First-principles data

PET-OMat-S (machine-learned potential) predicts that Ti₄AlSi₄Ge₃ (C2) has a mean atomic volume of 15.2 Å³/atom.
GGA-PBEsol predicts that the orthorhombic platinum monosilicide (001) surface (Pnma) (6.0 Å thick film) has a work function φ of 4.75 eV. Experimentally, PtSi (Pnma) has a work function of 5.4 eV (300 K).